Relaxed structures from a DFT study of Gd on Si's site in GeSi3 (P-4m2)

They can include metastable forms and reference structures, such as a clean host or a free molecule. Learned potentials proposed many of the starting structures, and made any amorphous part.

A periodic cell (GdGe12Si35, charge -2, atomic moments summing to 0.4 μB), relaxed in r2SCAN with forces of up to 0.15 eV/Å left:
48
Lattice="-3.8855 -7.7711 -5.4926 3.8855 -7.7711 5.4926 -7.7711 3.8855 5.4926" pbc="T T T"
Si -5.87 -5.886 -2.83
Gd -2.093 -4.881 -2.379
Si -1.946 -11.59 -1.47
Si -1.919 -7.608 -1.5
Si -5.84 -3.942 -1.472
Si -5.807 -7.791 -1.424
Si -1.956 -2.682 -0.555
Ge -0.038 -11.742 -0.013
Ge -3.83 -7.841 -0.032
Ge -0.019 -7.832 -0.026
Ge -3.931 -4.02 0.003
Ge -7.746 -3.891 -0.006
Si -0.062 -13.722 1.339
Si -3.9 -9.764 1.379
Si -0.005 -9.775 1.37
Si -3.902 -5.934 1.409
Si 0.016 -5.878 1.361
Si -7.774 -5.846 1.383
Si -7.773 -1.987 1.449
Si -3.818 -2.003 1.356
Si 0.026 -1.956 1.355
Si -5.833 -9.746 2.729
Si -1.943 -9.74 2.722
Si -1.924 -5.843 2.7
Si -9.705 -5.726 2.747
Si -5.776 -1.983 2.684
Si -1.897 -1.955 2.716
Si -5.841 -5.877 2.754
Si -1.934 -7.775 4.03
Si 1.94 -7.741 4.025
Si -1.926 -3.893 4.04
Si -5.811 -0.038 4.016
Si -5.818 -11.684 4.061
Si -5.834 -7.817 4.1
Si -5.827 -3.906 4.067
Ge -3.863 -3.912 5.447
Ge -3.846 -7.85 5.479
Ge -0.001 -7.806 5.458
Ge 0.008 -3.92 5.458
Ge -7.713 -0.053 5.46
Ge -3.879 -0.014 5.457
Si -3.895 -5.863 6.829
Si -3.88 -1.962 6.848
Si -0.056 -5.867 6.861
Si -5.808 -5.763 8.159
Si -1.98 -5.844 8.203
Si -5.818 -1.887 8.206
Ge -3.898 -3.935 10.906

A periodic cell (GdGe12Si35, charge +2, atomic moments summing to 0.5 μB), relaxed in r2SCAN with forces of up to 0.15 eV/Å left:
48
Lattice="-3.8855 -7.7711 -5.4926 3.8855 -7.7711 5.4926 -7.7711 3.8855 5.4926" pbc="T T T"
Si -2.073 -5.817 -2.836
Si -6.475 -5.958 -2.208
Si -1.943 -11.66 -1.493
Si -1.938 -7.739 -1.455
Si -1.909 -3.905 -1.438
Si -5.824 -7.958 -1.288
Si -5.836 -3.887 -1.31
Ge 0.012 -15.442 0.041
Ge -3.83 -11.679 -0.002
Ge -3.828 -7.797 0.001
Ge -7.818 -3.875 0.033
Ge -3.821 -3.896 -0.014
Gd -0.761 -12.948 1.405
Si -3.865 -9.746 1.385
Si 0.03 -9.684 1.384
Si -7.753 -5.847 1.393
Si -3.825 -5.836 1.361
Si 0.017 -5.82 1.394
Si -3.892 -1.98 1.427
Si -0.003 -1.899 1.365
Si -7.826 -1.931 1.452
Si -5.81 -9.766 2.708
Si -1.929 -9.789 2.712
Si -1.91 -5.896 2.736
Si -9.721 -5.79 2.696
Si -5.762 -5.797 2.663
Si -5.846 -1.963 2.746
Si -1.923 -2.018 2.727
Si -5.628 -7.774 3.936
Si -5.851 -11.662 4.102
Si -1.887 -7.837 4.09
Si 1.979 -7.812 4.097
Si -1.901 -3.958 4.078
Si -5.788 -3.904 4.071
Si -5.829 -0.022 4.09
Ge -7.619 -7.288 5.018
Ge -7.76 -3.844 5.429
Ge -3.829 -7.809 5.494
Ge 0.048 -7.843 5.497
Ge -3.849 -3.908 5.472
Ge -3.925 -0.068 5.543
Ge -7.767 0.011 5.48
Si -0.081 -5.878 6.887
Si -3.895 -5.845 6.856
Si -3.892 -2.007 6.922
Si -5.801 -5.851 8.211
Si -5.826 -2.005 8.232
Si -1.998 -5.84 8.251

A periodic cell (GdGe12Si35, charge -1), relaxed in r2SCAN with forces of up to 0.16 eV/Å left:
48
Lattice="-3.8855 -7.7711 -5.4926 3.8855 -7.7711 5.4926 -7.7711 3.8855 5.4926" pbc="T T T"
Si -1.941 -9.624 -2.728
Si -5.865 -5.83 -2.712
Si -1.947 -5.8 -2.73
Si -1.959 -11.557 -1.425
Si -5.883 -7.729 -1.352
Si -1.921 -7.698 -1.376
Si -5.838 -3.88 -1.404
Si -1.936 -3.869 -1.402
Ge -3.884 -11.623 0.022
Ge -0.033 -11.566 -0.035
Ge -3.892 -7.726 0.009
Ge -3.876 -3.851 -0.005
Ge -7.75 -3.821 0.045
Ge -7.809 -7.751 0.054
Ge -0.012 -7.77 0.058
Ge -0.023 -3.911 0.065
Gd -0.029 -14.215 0.802
Si -3.89 -9.668 1.412
Si -0.027 -9.725 1.397
Si -7.775 -5.783 1.416
Si -3.878 -5.777 1.404
Si -0.02 -5.848 1.449
Si -3.867 -1.923 1.419
Si -7.765 -1.896 1.474
Si -0.013 -1.921 1.484
Si 1.904 -9.702 2.738
Si -5.812 -5.748 2.746
Si -1.954 -9.697 2.762
Si -5.845 -9.617 2.76
Si -1.959 -5.807 2.792
Si 1.92 -5.76 2.778
Si -5.805 -1.884 2.766
Si -1.957 -1.9 2.806
Si -5.774 -11.575 4.065
Si -1.969 -7.76 4.117
Si -5.853 -7.666 4.085
Si 1.855 -7.736 4.059
Si -1.953 -3.855 4.121
Si -5.852 -3.825 4.109
Si -5.85 0.056 4.114
Ge -7.79 2.751 4.684
Ge -3.914 -7.75 5.519
Ge -0.026 -7.742 5.534
Ge -3.908 -3.855 5.509
Si -3.914 -5.793 6.899
Si -0.017 -5.801 6.923
Si -3.918 -1.919 6.928
Si -1.963 -5.774 8.234

A periodic cell (GdGe12Si35, charge +1), relaxed in r2SCAN with forces of up to 0.18 eV/Å left:
48
Lattice="-3.8855 -7.7711 -5.4926 3.8855 -7.7711 5.4926 -7.7711 3.8855 5.4926" pbc="T T T"
Si -2.054 -5.792 -2.781
Si -6.434 -5.972 -2.231
Si -1.949 -11.658 -1.501
Si -1.931 -7.745 -1.453
Si -1.901 -3.898 -1.419
Si -5.809 -7.971 -1.304
Si -5.861 -3.904 -1.301
Ge -0.019 -15.417 0.025
Ge -3.832 -11.682 0.002
Ge -3.823 -7.803 0.008
Ge -3.83 -3.89 -0.008
Ge -7.837 -3.849 0.055
Si -0.003 -1.882 1.344
Gd -0.718 -12.97 1.396
Si -3.862 -9.751 1.389
Si 0.023 -9.691 1.381
Si -7.757 -5.839 1.385
Si -3.825 -5.836 1.357
Si 0.02 -5.812 1.39
Si -3.898 -1.981 1.42
Si -7.833 -1.927 1.455
Si -5.812 -9.773 2.712
Si -1.931 -9.801 2.728
Si -1.91 -5.901 2.74
Si -9.729 -5.788 2.693
Si -5.765 -5.805 2.667
Si -1.92 -2.023 2.72
Si -5.85 -1.961 2.75
Si -5.632 -7.782 3.938
Si -5.862 -11.673 4.101
Si -1.893 -7.847 4.085
Si 1.968 -7.829 4.07
Si -1.903 -3.96 4.072
Si -5.796 -3.908 4.07
Si -5.825 -0.028 4.081
Ge -7.626 -7.295 5.019
Ge -7.764 -3.842 5.447
Ge -3.83 -7.799 5.502
Ge 0.046 -7.838 5.494
Ge -3.854 -3.899 5.474
Ge -3.909 -0.051 5.527
Ge -7.753 0.029 5.499
Si -0.07 -5.887 6.883
Si -3.894 -5.838 6.852
Si -3.892 -1.994 6.912
Si -5.808 -5.856 8.21
Si -1.988 -5.842 8.25
Si -5.825 -2.006 8.233

A periodic cell (GdGe12Si35, atomic moments summing to 0.5 μB), relaxed in r2SCAN with forces of up to 0.16 eV/Å left:
48
Lattice="-3.8855 -7.7711 -5.4926 3.8855 -7.7711 5.4926 -7.7711 3.8855 5.4926" pbc="T T T"
Si -2.031 -5.804 -2.769
Si -6.719 -5.899 -2.081
Si -1.888 -11.646 -1.487
Si -1.902 -7.742 -1.442
Si -1.887 -3.902 -1.429
Si -5.805 -7.902 -1.349
Si -5.85 -3.837 -1.334
Ge -0.012 -15.497 0.013
Ge -3.82 -11.656 -0.041
Ge -3.822 -7.78 -0.011
Ge -3.824 -3.868 -0.027
Ge -7.816 -3.841 0.051
Si 0.028 -9.748 1.34
Si -3.824 -5.809 1.343
Si 0.027 -1.918 1.347
Si -3.865 -9.733 1.373
Si -7.748 -5.835 1.378
Si 0.041 -5.837 1.371
Si -3.889 -1.956 1.407
Si -7.833 -1.907 1.447
Gd -0.758 -13.237 1.566
Si -5.804 -9.745 2.713
Si -1.918 -9.741 2.703
Si -1.897 -5.852 2.719
Si -9.708 -5.796 2.712
Si -5.757 -5.786 2.661
Si -1.91 -1.985 2.703
Si -5.846 -1.937 2.737
Si -5.673 -7.738 3.931
Si -5.848 -11.658 4.094
Si -1.906 -7.796 4.064
Si 1.981 -7.836 4.054
Si -5.806 -3.886 4.061
Si -1.909 -3.915 4.06
Si -5.818 -0.007 4.075
Ge -7.598 -7.606 5.207
Ge -3.847 -7.786 5.477
Ge 0.046 -7.823 5.463
Ge -7.754 -3.889 5.473
Ge -3.859 -3.901 5.47
Ge -3.895 -0.057 5.526
Ge -7.747 0.007 5.5
Si -0.075 -5.856 6.832
Si -3.901 -5.84 6.858
Si -3.891 -2.002 6.914
Si -5.832 -5.866 8.199
Si -1.969 -5.824 8.226
Si -5.821 -1.99 8.243

A periodic cell (GdGe12Si35, charge -1), relaxed in r2SCAN:
48
Lattice="-3.8855 -7.7711 -5.4926 3.8855 -7.7711 5.4926 -7.7711 3.8855 5.4926" pbc="T T T"
Si -6.077 -5.808 -2.575
Si -1.965 -11.607 -1.514
Si -5.855 -7.773 -1.375
Si -1.856 -7.773 -1.375
Si -5.863 -3.849 -1.366
Si -1.858 -3.827 -1.37
Ge -3.852 -11.649 -0.028
Ge -3.853 -7.749 -0.036
Ge -7.783 -3.837 0.038
Ge -3.845 -3.848 -0.038
Gd 0.01 -13.685 1.286
Si -3.829 -5.788 1.341
Si -0.006 -9.769 1.357
Si -3.869 -9.699 1.359
Si -7.745 -5.815 1.383
Si 0.029 -5.839 1.373
Si -7.715 -1.907 1.436
Si -3.832 -1.933 1.389
Si 0.036 -1.914 1.374
Si -5.81 -9.696 2.704
Si -1.94 -9.727 2.722
Si -9.701 -5.766 2.7
Si -5.756 -5.781 2.67
Si -1.909 -5.818 2.724
Si -5.766 -1.92 2.732
Si -1.899 -1.906 2.728
Si -9.46 -1.906 2.936
Si -5.758 -11.679 3.987
Si 1.905 -7.839 3.965
Si -5.768 -7.714 3.983
Si -1.92 -7.776 4.055
Si -5.806 -3.873 4.063
Si -1.91 -3.865 4.056
Si -5.805 0.023 4.071
Ge -7.756 -7.565 5.223
Ge -3.871 -7.775 5.464
Ge 0.038 -7.791 5.455
Ge -7.721 -3.91 5.533
Ge -3.862 -3.88 5.462
Ge -7.721 0.014 5.536
Ge -3.89 -0.02 5.523
Si -3.898 -5.829 6.846
Si -0.017 -5.848 6.84
Si -3.893 -1.961 6.895
Si -5.849 -5.879 8.155
Si -1.935 -5.838 8.157
Si -5.831 -1.952 8.221
Ge -3.88 -4.213 10.652

A periodic cell (GdGe12Si35, charge -1), relaxed in r2SCAN with forces of up to 0.16 eV/Å left:
48
Lattice="-3.8855 -7.7711 -5.4926 3.8855 -7.7711 5.4926 -7.7711 3.8855 5.4926" pbc="T T T"
Gd -3.353 -5.662 -3.447
Si -1.958 -9.72 -2.765
Si -6.028 -5.89 -2.8
Si -5.917 -3.951 -1.472
Si -1.938 -11.653 -1.442
Si -5.92 -7.788 -1.448
Si -1.916 -7.84 -1.386
Si -1.888 -3.827 -1.378
Ge -3.928 -7.781 -0.066
Ge -7.839 -3.92 -0.075
Ge -3.922 -3.906 -0.085
Ge 0.029 -15.422 0.046
Ge 0.008 -7.848 0.038
Ge 0.02 -3.843 0.049
Si -7.777 -1.943 1.246
Si -3.925 -9.739 1.333
Si -3.881 -5.83 1.318
Si -3.908 -1.969 1.348
Si -0.016 -9.82 1.396
Si 0.011 -5.853 1.371
Si -7.807 -5.842 1.35
Si 0 -1.864 1.384
Si -5.824 -5.812 2.639
Si -1.99 -9.764 2.7
Si -5.859 -9.731 2.69
Si 1.93 -9.711 2.73
Si 1.925 -5.858 2.745
Si -1.946 -5.85 2.691
Si -5.894 -1.951 2.685
Si -1.963 -1.948 2.688
Si -8.576 -1.952 3.455
Si -5.897 -11.693 4.012
Si -1.959 -7.803 4.015
Si -5.86 -7.74 3.963
Si -5.876 -3.903 4.02
Si -1.973 -3.894 4.02
Si -5.873 0.004 4.03
Si 1.986 -7.784 4.106
Ge -7.749 -7.839 5.393
Ge -3.932 -7.757 5.387
Ge -0.015 -7.814 5.421
Ge -3.926 -3.904 5.43
Ge -0.024 -3.907 5.423
Ge -3.944 -0.041 5.474
Si -0.102 -5.867 6.795
Si -3.94 -5.847 6.833
Si -3.935 -1.982 6.859
Si -1.998 -5.844 8.158

A periodic cell (GdGe24Si71, charge -1), relaxed in r2SCAN:
96
Lattice="7.7711 0 -10.9852 3.8855 11.6566 -5.4926 7.7711 3.8855 10.9852" pbc="T T T"
Si 9.731 9.729 -13.736
Si 9.704 7.788 -12.393
Si 9.65 11.669 -12.381
Si 13.623 11.603 -12.347
Ge 7.789 3.848 -10.977
Ge 7.773 7.788 -10.973
Ge 11.65 7.765 -10.991
Ge 11.624 11.672 -10.999
Ge 7.793 0.092 -10.915
Ge 7.751 11.643 -10.944
Si 7.76 5.823 -9.613
Si 11.641 5.826 -9.578
Si 7.76 9.707 -9.559
Si 11.659 9.713 -9.595
Si 15.543 13.605 -9.565
Gd 8.303 2.042 -8.897
Si 9.691 5.846 -8.251
Si 9.722 9.712 -8.239
Si 13.59 9.711 -8.224
Si 5.764 3.864 -6.897
Si 5.816 7.762 -6.904
Si 9.72 7.773 -6.884
Si 13.583 7.773 -6.881
Si 5.782 11.635 -6.903
Si 9.727 11.651 -6.893
Si 13.594 11.658 -6.89
Si 9.753 3.946 -6.838
Ge 7.74 3.873 -5.509
Ge 3.889 7.761 -5.485
Ge 7.763 7.78 -5.5
Ge 11.654 7.776 -5.463
Ge 7.751 11.629 -5.541
Ge 11.661 11.668 -5.477
Ge 15.538 11.661 -5.488
Ge 3.873 3.891 -5.443
Ge 11.683 3.948 -5.415
Si 3.881 1.937 -4.066
Si 7.772 1.943 -4.084
Si 3.883 5.842 -4.075
Si 7.774 5.832 -4.103
Si 3.889 9.725 -4.124
Si 7.774 9.72 -4.088
Si 11.655 9.726 -4.08
Si 15.532 9.722 -4.083
Si 11.694 13.601 -4.065
Si 15.56 13.606 -4.086
Si 11.683 5.879 -4.007
Si 5.818 9.7 -2.763
Si 17.485 9.74 -2.758
Si 1.94 1.947 -2.728
Si 5.829 1.939 -2.737
Si 9.712 1.946 -2.736
Si 5.838 5.831 -2.745
Si 9.705 5.837 -2.732
Si 13.625 5.851 -2.689
Si 9.712 9.717 -2.739
Si 13.592 9.721 -2.731
Si 13.632 13.606 -2.738
Si 1.912 3.927 -1.428
Si 5.84 3.888 -1.403
Si 9.709 3.89 -1.397
Si 13.639 3.899 -1.356
Si 5.834 7.774 -1.397
Si 9.7 7.779 -1.391
Si 13.626 7.795 -1.368
Si 9.693 11.66 -1.402
Si 13.602 11.667 -1.393
Ge 3.865 3.916 -0.044
Ge 7.773 3.877 0.016
Ge 11.657 3.889 -0.002
Ge 7.764 7.769 0.024
Ge 11.652 7.772 0
Ge 11.644 11.655 -0.003
Ge 7.788 11.609 0.069
Si 3.94 1.941 1.302
Si 7.725 5.822 1.412
Si 11.548 5.828 1.393
Si 11.648 9.71 1.407
Si 11.641 13.596 1.406
Si 7.789 9.671 1.473
Si 5.823 1.945 2.73
Si 13.597 9.701 2.742
Si 13.589 13.589 2.743
Si 5.8 5.829 2.762
Si 9.649 5.829 2.759
Si 13.4 5.817 2.765
Si 9.732 9.696 2.787
Si 9.712 13.615 2.776
Si 3.076 1.938 3.479
Si 5.811 3.883 4.095
Si 9.711 3.886 4.104
Si 9.714 7.761 4.122
Si 9.716 11.656 4.102
Ge 7.76 3.89 5.497
Ge 7.759 7.771 5.508
Si 7.769 5.829 6.913

A periodic cell (GdGe24Si71, charge -1), relaxed in r2SCAN with forces of up to 0.20 eV/Å left:
96
Lattice="7.7711 0 -10.9852 3.8855 11.6566 -5.4926 7.7711 3.8855 10.9852" pbc="T T T"
Si 9.751 9.693 -13.751
Si 9.708 7.767 -12.394
Si 9.655 11.565 -12.327
Si 13.677 11.561 -12.308
Ge 11.659 7.742 -11.002
Ge 11.66 11.628 -11.002
Ge 7.742 11.609 -10.935
Ge 7.771 0.334 -10.756
Si 7.753 5.824 -9.677
Si 11.628 5.795 -9.6
Si 11.66 9.683 -9.595
Si 15.567 13.582 -9.552
Si 7.723 9.704 -9.524
Gd 7.775 2.76 -8.99
Si 9.683 5.753 -8.275
Si 9.713 9.668 -8.251
Si 13.597 13.582 -8.251
Si 5.798 9.719 -8.182
Si 13.6 9.689 -8.239
Si 10.096 1.788 -8.092
Si 5.719 3.824 -6.875
Si 9.819 3.809 -6.879
Si 5.827 7.739 -6.91
Si 9.702 7.71 -6.919
Si 13.586 7.75 -6.897
Si 9.706 11.628 -6.929
Si 13.601 11.64 -6.908
Si 5.74 11.669 -6.809
Ge 7.771 3.819 -5.555
Ge 7.768 7.746 -5.506
Ge 11.64 7.749 -5.502
Ge 3.909 7.83 -5.49
Ge 7.769 11.628 -5.522
Ge 11.641 11.664 -5.533
Ge 15.548 11.652 -5.501
Ge 3.841 3.909 -5.432
Ge 11.703 3.882 -5.447
Si 3.876 1.923 -4.09
Si 7.769 1.907 -4.106
Si 7.778 5.782 -4.136
Si 11.678 5.826 -4.071
Si 3.896 5.895 -4.101
Si 7.767 9.695 -4.101
Si 11.616 9.73 -4.145
Si 15.534 9.711 -4.097
Si 3.909 9.83 -4.131
Si 11.725 13.585 -4.102
Si 15.575 13.592 -4.094
Si 5.822 1.918 -2.766
Si 5.843 5.802 -2.768
Si 9.712 5.801 -2.766
Si 5.827 9.688 -2.756
Si 9.705 9.702 -2.758
Si 13.543 9.745 -2.815
Si 9.808 13.578 -2.76
Si 13.644 13.595 -2.752
Si 1.948 1.906 -2.743
Si 13.606 5.814 -2.733
Si 2.007 3.912 -1.513
Si 13.531 7.818 -1.509
Si 5.831 3.86 -1.419
Si 9.713 3.864 -1.415
Si 5.838 7.745 -1.421
Si 9.7 7.751 -1.421
Si 9.717 11.639 -1.399
Si 13.591 11.651 -1.416
Si 13.684 3.919 -1.317
Ge 15.539 7.9 -0.34
Ge 3.885 3.858 -0.017
Ge 7.771 3.873 -0.009
Ge 11.66 3.868 -0.023
Ge 11.647 7.75 -0.017
Ge 7.766 7.756 0.001
Ge 11.658 11.649 0.005
Ge 15.529 11.694 -0.002
Ge 7.819 11.597 0.079
Si 4.034 1.903 1.371
Si 7.698 5.811 1.398
Si 11.499 5.799 1.375
Si 11.648 9.688 1.388
Si 11.651 13.59 1.42
Si 7.807 9.662 1.455
Si 5.778 5.807 2.743
Si 9.614 5.819 2.74
Si 13.594 9.658 2.72
Si 9.74 9.695 2.782
Si 9.728 13.636 2.795
Si 13.208 5.688 2.894
Si 5.839 3.861 4.082
Si 9.713 3.877 4.09
Si 9.708 7.753 4.103
Si 9.733 11.663 4.097
Ge 7.773 3.875 5.499
Ge 7.76 7.761 5.495
Si 7.774 5.821 6.901
Si 9.741 9.745 8.197

A periodic cell (GdGe12Si35, charge +2, net moment 1 μB), relaxed in HSE06:
48
Lattice="-3.8855 -7.7711 -5.4926 3.8855 -7.7711 5.4926 -7.7711 3.8855 5.4926" pbc="T T T"
Si -2.08 -5.815 -2.844
Si -6.468 -5.964 -2.211
Si -1.949 -11.657 -1.487
Si -1.936 -7.724 -1.457
Si -1.906 -3.914 -1.438
Si -5.829 -7.965 -1.28
Si -5.836 -3.887 -1.311
Ge 0.016 -15.473 0.021
Ge -3.841 -11.668 0.005
Ge -3.825 -7.788 0
Ge -7.821 -3.877 0.037
Ge -3.818 -3.895 -0.018
Gd -0.748 -12.964 1.394
Si -3.87 -9.732 1.387
Si 0.029 -9.692 1.393
Si -7.747 -5.851 1.389
Si -3.819 -5.831 1.358
Si 0.019 -5.82 1.39
Si -3.89 -1.984 1.428
Si 0.009 -1.9 1.378
Si -7.828 -1.935 1.457
Si -5.818 -9.762 2.707
Si -1.936 -9.779 2.717
Si -1.907 -5.893 2.736
Si 1.94 -5.89 2.749
Si -9.707 -5.78 2.705
Si -5.757 -5.79 2.659
Si -5.845 -1.961 2.743
Si -1.92 -2.018 2.727
Si -5.616 -7.768 3.929
Si -5.845 -11.661 4.096
Si -1.896 -7.83 4.093
Si 1.975 -7.818 4.096
Si -1.905 -3.957 4.078
Si -5.795 -3.903 4.072
Si -5.826 -0.019 4.088
Ge -7.613 -7.274 5.006
Ge -7.767 -3.851 5.433
Ge -3.831 -7.811 5.504
Ge 0.042 -7.848 5.497
Ge -3.854 -3.908 5.471
Ge -7.767 0.016 5.481
Ge -3.93 -0.074 5.55
Si -0.08 -5.88 6.882
Si -3.894 -5.843 6.854
Si -3.902 -2.014 6.922
Si -5.799 -5.861 8.214
Si -1.998 -5.839 8.25

A periodic cell (GdGe12Si35, charge +2, net moment 1 μB), relaxed in DD-RSH-CAM:
48
Lattice="-3.8855 -7.7711 -5.4926 3.8855 -7.7711 5.4926 -7.7711 3.8855 5.4926" pbc="T T T"
Si -2.096 -5.82 -2.859
Si -6.481 -5.967 -2.199
Si -1.947 -11.659 -1.491
Si -1.934 -7.721 -1.466
Si -1.904 -3.92 -1.451
Si -5.828 -7.97 -1.283
Si -5.838 -3.886 -1.313
Ge 0.022 -15.459 0.033
Ge -3.841 -11.669 0.004
Ge -3.821 -7.788 -0.001
Ge -7.823 -3.876 0.04
Ge -3.814 -3.893 -0.022
Gd -0.769 -12.944 1.398
Si -3.869 -9.732 1.391
Si 0.029 -9.693 1.397
Si -7.747 -5.851 1.396
Si -3.815 -5.829 1.36
Si 0.019 -5.819 1.396
Si -3.89 -1.985 1.434
Si 0.011 -1.897 1.379
Si -7.832 -1.935 1.468
Si -5.817 -9.766 2.705
Si -1.935 -9.782 2.717
Si -1.906 -5.895 2.737
Si -9.708 -5.782 2.706
Si -5.754 -5.789 2.656
Si -5.846 -1.963 2.744
Si -1.917 -2.021 2.723
Si 1.937 -5.894 2.754
Si -5.605 -7.77 3.917
Si -5.845 -11.661 4.093
Si -1.893 -7.832 4.088
Si 1.983 -7.821 4.098
Si -1.904 -3.957 4.072
Si -5.798 -3.905 4.068
Si -5.826 -0.019 4.083
Ge -7.604 -7.263 4.994
Ge -7.769 -3.851 5.435
Ge 0.046 -7.85 5.497
Ge -3.827 -7.814 5.506
Ge -3.854 -3.907 5.47
Ge -7.768 0.016 5.48
Ge -3.931 -0.077 5.552
Si -0.082 -5.88 6.886
Si -3.895 -5.842 6.858
Si -3.906 -2.016 6.931
Si -5.798 -5.862 8.214
Si -1.999 -5.838 8.25
